DFT results

At the r²SCAN level, the calcium nickel iridium iodide Ca2NiIrI (P-6m2) shows a net spin moment of 0.03 μB/atom.
According to rVV10, the beryllium telluride BeTe2 (P-42_1m) has an average volume per atom of 28.9 Å³ per atom.